| Crystal | Symmetry | Theory | Result |
|---|---|---|---|
| monoclinic K3Bi2InS6 | C2/m, No. 12 | r2SCAN shifted to the HSE06 gap with spin–orbit coupling | index of refraction at 589 nm for light polarized perpendicular to the ab-plane 2.79; refractive index n_a at 589 nm 3.25; refractive index for 589 nm light polarised parallel to the b-axis 3.25 |
| Ba3Eu2MoO9 | C2/m | r²SCAN | Eu atomic magnetic moment μ(Eu) 5.87 μ_B |
| Cs6AuH2Br3 | C2/m | r2SCAN+rVV10 | E_above_hull 62 meV/atom; E_coh 2.59 eV atom⁻¹; crystallographic density D_x 4.08 g/cm3; DFT+SOC formation energy -1.110 eV atom⁻¹ |
| tetragonal PmNpO4 | P4/mbm, No. 127 | r2SCAN shifted to the HSE06 gap | n(0) 2.16; electronic dielectric constant 4.68; n at 589 nm 2.23; birefringence Δn at long wavelengths 0.017; birefringence Δn at 589 nm 0.032; Abbe number V_d 23 |
| monoclinic Sc3Zn4Ga2 | C2/m, No. 12 | r²SCAN | Ga 4p electron count per atom (filled states) 3.2; mean energy of the filled gallium 4p states measured from the Fermi level -2.63 eV |
| rhombohedral Rb6PoO6 | R-3, No. 148 | HSE | calculated smallest direct gap 2.54 eV; calculated fundamental gap including spin–orbit effects 2.54 eV; calculated minimum direct band gap with spin-orbit coupling 2.56 eV |
| Ta3Pt | Pm-3n | r²SCAN | DOS at E_F with SOC 1.10 per eV per atom; cohesive energy with SOC 7.40 eV atom⁻¹ |
| orthorhombic ordered BiSI0.5Cl0.5 | Pmm2, No. 25 | r2SCAN+rVV10 | hole effective mass along a 0.63 m₀; m*_h,b 0.67 m₀; c-axis hole effective mass 0.89 m₀ |